Computed values

| formula | space group | theory | N(E) within ~0.2 eV of E_F [states/eV per atom] |
|---|---|---|---|
| ZrPd2Al | P6_3/mmc | MS-B86bl | 0.614 |